r2SCAN+rVV10 gives KInCl2 (Cmcm) a density of 3.18 g/cm³, an energy above competing phases of 62 meV/atom and a cohesive energy of 3.17 eV/atom.